Task: estimate the CCSD(T)//ωB97X-D3(BJ) result for the gas-phase dissociative electron attachment e⁻ + ZrMeF → ZrF⁻ + CH3 (remark: not checked against measurements; a ground state's spin is unsure).
Answer: thermochemical threshold at 0 K 1.98 eV

Q: What does r²SCAN-D4//ωB97X-D3(BJ) give for the gas-phase dissociative ionization e⁻ + Sb(SiMe3)3 → Sb(SiMe3)2⁺ + SiMe3 + 2 e⁻ (remark: not checked against measurements; a ground state's spin is unsure)?
A: The thermochemical threshold at 0 K is 9.70 eV.

Q: What does PBE0-D3(BJ)//ωB97X-D3(BJ) give for the gas-phase dissociative ionization e⁻ + Ta(NtBu)(NEtMe)3 → Ta(NtBu)(NEtMe)2⁺ (rearranged) + NEtMe + 2 e⁻ (remark: not checked against measurements)?
A: The thermochemical threshold at 0 K is 9.42 eV.

Q: What does r²SCAN-D4//ωB97X-D3(BJ) give for OH⁻ formation from Sc(OH)3 by gas-phase DEA with loss of neutral Sc(OH)2 (remark: not checked against measurements)?
A: The thermochemical threshold at 0 K is 3.71 eV.

Task: estimate the ωB97M-V//ωB97X-D3(BJ) result for the gas-phase dissociative electron attachment e⁻ + Mo(NtBu)2(NMe2)2 → Mo(NtBu)(NMe2)2⁻ + NtBu (remark: not checked against measurements).
Answer: thermochemical threshold at 0 K 4.05 eV

Q: What does CCSD(T)//ωB97X-D3(BJ) give for the InCl + O⁺ + 2e⁻ channel in the electron ionization of gas-phase InOCl (remark: not checked against measurements)?
A: The thermochemical threshold at 0 K is 15.74 eV.

Task: estimate the CCSD(T)//ωB97X-D3(BJ) result for the gas-phase dissociative ionization e⁻ + TeH(vinyl) → Te(vinyl) + H⁺ + 2 e⁻ (remark: not checked against measurements).
Answer: thermochemical threshold at 0 K 16.27 eV

Task: estimate the r²SCAN-D4//ωB97X-D3(BJ) result for the gas-phase dissociative ionization e⁻ + InCl2(Me-amd) → InCl(Me-amd) + Cl⁺ + 2 e⁻ (Me-amd: N,N'-dimethylacetamidinato) (remark: not checked against measurements).
Answer: thermochemical threshold at 0 K 17.00 eV

Q: What does r²SCAN-D4//ωB97X-D3(BJ) give for the gas-phase dissociative ionization e⁻ + SbH2(SiMe3) → SbH2⁺ + SiMe3 + 2 e⁻ (remark: not checked against measurements)?
A: The thermochemical threshold at 0 K is 11.32 eV.

Q: What does PBE0-D3(BJ)//ωB97X-D3(BJ) give for the TaCl3I + Cl⁺ + 2e⁻ channel in the electron ionization of gas-phase TaCl4I (remark: not checked against measurements)?
A: The thermochemical threshold at 0 K is 16.56 eV.

Task: estimate the ωB97M-V//ωB97X-D3(BJ) result for the gas-phase dissociative ionization e⁻ + AcOEt → OAc⁺ (rearranged) + C2H5 + 2 e⁻ (parent molecule: ethyl acetate).
Answer: thermochemical threshold at 0 K 11.43 eV

Q: What does B2GP-PLYP-D3(BJ)//ωB97X-D3(BJ) give for the gas-phase dissociative ionization e⁻ + Zr(NMe2)2(OH)2 → Zr(NMe2)(OH)2⁺ + NMe2 + 2 e⁻ (remark: not checked against measurements)?
A: The thermochemical threshold at 0 K is 9.58 eV.

Task: estimate the r²SCAN-D4//ωB97X-D3(BJ) result for the fragmentation of gas-phase CF3CF=CHF into neutral CF3CFCF and the atomic hydrogen anion upon electron capture (parent molecule: (Z)-1,2,3,3,3-pentafluoropropene) (remark: not checked against measurements).
Answer: thermochemical threshold at 0 K 4.04 eV

Task: estimate the r²SCAN-D4//ωB97X-D3(BJ) result for dissociative electron capture by gaseous GaHCl to give GaCl + H⁻ (remark: not checked against measurements).
Answer: thermochemical threshold at 0 K 0.44 eV

Task: estimate the r²SCAN-D4//ωB97X-D3(BJ) result for the gas-phase dissociative electron attachment e⁻ + InMe3(OH2) → InMe2(OH2) + CH3⁻ (remark: not checked against measurements).
Answer: thermochemical threshold at 0 K 2.64 eV

Task: estimate the CCSD(T)//ωB97X-D3(BJ) result for dissociative electron capture by gaseous MnO2Cl to give MnOCl⁻ and atomic oxygen (remark: not checked against measurements; some of this molecule's thresholds have a large triples correction; a ground state's spin is unsure; spin-contaminated).
Answer: thermochemical threshold at 0 K 1.41 eV